| Crystal | Space group | System | Theory | Remark | Result |
|---|---|---|---|---|---|
| NiV₅ | C2/m, No. 12 | substitutional tantalum on the vanadium site (site 1 of 3), 1 of 20 replaced | DFT-HSE06 | - | density of states N(E) averaged over approximately E_F ± 0.4 eV 0.757 states/eV per atom |
| ordered Hf₀.₅Zr₀.₅Zn₂ | Immm, No. 71 | (100) surface plane, 8.5 Å thick film | OFR2 | - | E_vac − E_F 4.40 eV |
| AlV₅ | C2/m, No. 12 | - | HSE12 | - | density of states N(E) averaged over approximately E_F ± 0.4 eV 0.507 states/eV per atom |
| ordered ZrSiTe₀.₅S₀.₅ | P4mm, No. 99 | - | DFT-PBEsol | - | polycrystalline shear modulus in the Voigt-Reuss-Hill approximation 71.18 GPa; Young's modulus (Voigt–Reuss–Hill average) 171.0 GPa; elastic stiffness c11 231.4 GPa; elastic stiffness c12 56.14 GPa; elastic stiffness c13 56.30 GPa; elastic stiffness c33 110.0 GPa |
| ordered Mg₀.₃₇₅Cd₀.₁₂₅Zn₀.₅O | P3m1, No. 156 | neutral zinc-site vacancy (site 1 of 4), 48-atom supercell, referenced to the pure elements | DFT-r2SCAN | - | defect formation enthalpy ΔH_f 6.09 eV |
| HfNiAs₂ | Pnma, No. 62 | (001) surface plane, 19.4 Å thick film | DFT-r2SCAN | - | avg. NN distance r_NN 2.450 Å; distance between the top and bottom atomic planes of the slab 18.48 Å; shortest interatomic contact 2.353 Å |
| Co2Ni3Al2 | C2/m | neutral Ni vacancy (next to 4 Al, 5 Co and 3 Ni), 28-atom cell | BEEF-vdW | - | density of states N(E) averaged over approximately E_F ± 0.4 eV 0.875 states/eV per atom; spin polarization near E_F -41.44 %; total spin magnetic moment of the cell 12.54 μB; maximum local spin moment 1.386 μB |
| NiRb₂As₂ | C2/c, No. 15 | substitutional gold on the nickel site, 1 of 6 replaced | DFT-PBEsol | - | substitution energy E_sub 0.45 eV |
| Cu₃NiPt₂ | - | film with its surfaces parallel to the (001) planes, with a thickness of about 11 Å, orientation given in the ordered crystal's own axes | DFT-PBEsol | - | E_vac − E_F 5.38 eV |
| RuLuNaH₆ | F-43m, No. 216 | neutral lutetium-site vacancy, supercell of 36 atoms | mBJ | - | total spin magnetic moment of the cell 3 μB; maximum local spin moment 0.610 μB |
| YSc4Pd5 | P4/mmm | (101) surface, 13.0 Å film | r²SCAN+SOC | - | calculated bandgap energy 0.00 eV |
| Nb2Pt3 | Immm | - | r²SCAN+SOC | - | density of states N(E) averaged over approximately E_F ± 0.2 eV 0.567 states/eV per atom |
| ScI₃ | - | substitutional yttrium on the scandium site in a sheet, 1 of 8 replaced | r²SCAN+D3(BJ)-ATM | - | substitution energy E_sub -0.75 eV |
| ZnSiO₃ | Ibam, No. 72 | - | DFT-r2SCAN | - | a-axis length 9.358 Å; lattice parameter b 10.86 Å; c 5.475 Å |
| PtRu₂Ti₃ | P4/mmm, No. 123 | (110) surface plane, 8.8 Å thick film | PET-OMat-S (machine-learned potential) | - | surface energy σ 1.84 J m⁻² |
| Y2Rh3Sn5 | P21 | Al substituting for Sn (site 5 of 5), 1 in 20 | DFT-r2SCAN | - | density of states N(E) averaged over approximately E_F ± 0.4 eV 0.418 states/eV per atom |
| Ni₅Cr₃ | Cmmm, No. 65 | - | TASK | - | density of states N(E) averaged over approximately E_F ± 0.4 eV 1.014 states/eV per atom; spin polarization near E_F 44.77 %; maximum local spin moment 3.087 μB |
| Sn₃TaS₄Se₄ | P2/m, No. 10 | substitutional arsenic on the sulfur site (next to 2 Sn and 1 Ta), 1 of 8 replaced | HSE06+D3(BJ) | - | substitution energy E_sub 1.67 eV |
| Bi₂S₂Te | R-3m, No. 166 | - | optB86b-vdW | - | calculated min. direct gap 1.306 eV |
| ordered Sc₀.₅In₀.₂₅Ga₀.₂₅N | Pmmm, No. 47 | substitutional arsenic on the nitrogen site (next to 2 Ga and 4 Sc), 1 of 16 replaced | rMS-RPBEl | doubtful: it includes the strain energy of another functional's geometry | substitution energy E_sub 3.78 eV |
| In₆AsSb₅ | Amm2, No. 38 | (110) surface plane, 8.4 Å thick film | DFT-PBEsol | - | avg. NN distance r_NN 2.872 Å; distance between the top and bottom atomic planes of the slab 7.103 Å; shortest interatomic contact 2.680 Å |
| Zn₃Ni₂PtZr₃ | P-62m, No. 189 | (10-10) surface plane, 6.0 Å thick film | HISS | - | density of states N(E) averaged over approximately E_F ± 0.2 eV 0.675 states/eV per atom |
| Ni3AuBi8 | R-3 | (0001) surface, 3.7 Å film | DFT-HSE06 | - | calculated bandgap energy 0.00 eV |
| Sn3TiTe8 | R-3m | - | r²SCAN+D3(BJ) | - | average volume per atom 31.1 Å3/atom |